Calculated properties

SrCO3(001) (Pnma) on a LaCuO2(01-12) (R-3m) substrate
functional: r2SCAN+rVV10 with HSE06 band edges
valence offset (film less substrate): -1.87 eV
conduction offset (film less substrate): 0.72 eV

Sr3Ti2O7(001) (I4/mmm) on a CuInTe2(001) (I-42d) substrate
functional: r2SCAN+rVV10 with HSE06 band edges
valence offset (film less substrate): -1.23 eV
conduction offset (film less substrate): 1.39 eV

I4/mmm Sr2ZnN2(001) on I4/m Ba2CaWO6(110)
functional: r2SCAN+rVV10 with HSE06 band edges
valence offset (film less substrate): 2.70 eV
conduction offset (film less substrate): 0.07 eV

F-43m BeTe(110) on I-42d ZnGeAs2(110)
functional: HSE
remark: not checked against measurements
valence offset (film less substrate): -0.26 eV
conduction offset (film less substrate): 1.07 eV

Te2O5(001) (P21) on a ZrO2(100) (P42/nmc) substrate
functional: r2SCAN+rVV10 with HSE06 band edges
valence offset (film less substrate): -0.71 eV
conduction offset (film less substrate): -3.07 eV

Fm-3m CaTe(100) on P-4m2 HgCdTe2(001) [zincblende (100)]
functional: r2SCAN+rVV10 with HSE06 band edges
valence offset (film less substrate): -0.22 eV
conduction offset (film less substrate): 1.37 eV

SiB3(110) (Imma) on a CaPtO3(010) (Cmcm) substrate
functional: r2SCAN+rVV10 with HSE06 band edges
valence offset (film less substrate): 0.94 eV
conduction offset (film less substrate): 0.02 eV

NaAlF4(010) (Cmcm) on a TaON(100) (P21/c) substrate
functional: r2SCAN+rVV10 with HSE06 band edges
valence offset (film less substrate): -1.49 eV
conduction offset (film less substrate): 4.72 eV

F-43m GaP(110) on F-43m SiC(110)
functional: r2SCAN+rVV10 with HSE06 band edges
valence offset (film less substrate): 0.78 eV
conduction offset (film less substrate): 0.77 eV

HgCdTe2(112) (P-4m2) [zincblende (110)] on an InGaSb2(112) (P-4m2) [zincblende (110)] substrate, lattice match 4
functional: HSE
remark: not checked against measurements
valence offset (film less substrate): -0.51 eV
conduction offset (film less substrate): -0.17 eV

Bi2MoO6(100) (Pca21) on a ZnS(100) (F-43m) substrate
functional: r2SCAN+rVV10 with HSE06 band edges
valence offset (film less substrate): -1.21 eV
conduction offset (film less substrate): -1.57 eV

F-43m BeTe(100) on I-42d ZnSnP2(100), fit 2
functional: r2SCAN+rVV10 with dielectric-dependent hybrid r2SCAN band edges
remark: not checked against measurements
valence offset (film less substrate): -0.41 eV
conduction offset (film less substrate): 0.54 eV

P-1 Te3SeO8(001) on P4/nmm LaOF(100)
functional: r2SCAN+rVV10 with HSE06 band edges
valence offset (film less substrate): 0.24 eV
conduction offset (film less substrate): -2.24 eV

BaS3(100) (P-421m) on a CdZnTe2(100) (P-4m2) [zincblende (110)] substrate
functional: r2SCAN+rVV10 with HSE06 band edges
valence offset (film less substrate): -1.05 eV
conduction offset (film less substrate): -0.13 eV

I4/mmm Ba2HfS4(001) on F-43m CdS(110)
functional: r2SCAN+rVV10 with HSE06 band edges
valence offset (film less substrate): 0.31 eV
conduction offset (film less substrate): -0.18 eV

ZnSnAs2(110) (I-42d) on a ZnSe(110) (F-43m) substrate
functional: r2SCAN+rVV10 with HSE06 band edges
remark: not checked against measurements
valence offset (film less substrate): 1.02 eV
conduction offset (film less substrate): -0.68 eV

CuCrO2(1-102) (R-3m) on a Ga2O3(100) (C2/m) substrate
functional: r2SCAN+rVV10 with HSE06 band edges
valence offset (film less substrate): 2.20 eV
conduction offset (film less substrate): 1.29 eV

I-42d MgGeP2(001) on F-43m ZnSe(100)
functional: HSE
remark: not checked against measurements
valence offset (film less substrate): -0.04 eV
conduction offset (film less substrate): -0.31 eV

YF3(010) (Pnma) on a Ca4P2O(001) (I4/mmm) substrate
functional: r2SCAN+rVV10 with HSE06 band edges
valence offset (film less substrate): -6.50 eV
conduction offset (film less substrate): 1.78 eV

NaBr(110) (Fm-3m) on a Bi2O2Se(103) (I4/mmm) substrate
functional: r2SCAN+rVV10 with HSE06 band edges
valence offset (film less substrate): -1.27 eV

CaPtF6(01-12) (R-3) on a SrO2(001) (I4/mmm) substrate
functional: r2SCAN+rVV10 with HSE06 band edges
valence offset (film less substrate): -2.80 eV
conduction offset (film less substrate): -2.86 eV

AlInAs2(001) (P-4m2) [zincblende (100)] on a ZnSnAs2(100) (I-42d) substrate, lattice match 3
functional: r2SCAN+rVV10
remark: not checked against measurements
valence offset (film less substrate): -0.39 eV
conduction offset (film less substrate): 0.46 eV

C(100) (Fd-3m) on a HfZrO4(001) (P21) [ferroelectric hafnia (100)] substrate
functional: r2SCAN+rVV10 with HSE06 band edges
valence offset (film less substrate): 3.48 eV
conduction offset (film less substrate): 3.07 eV

NaHoS2(10-14) (R-3m) on a BN(100) (F-43m) substrate
functional: r2SCAN+rVV10 with HSE06 band edges
remark: 4f levels left out
valence offset (film less substrate): -0.37 eV
conduction offset (film less substrate): -3.05 eV